Simulation summary

At the r²SCAN level, ZnZr8C4 (I4/m) shows a states at the Fermi level of 0.57 per eV per atom.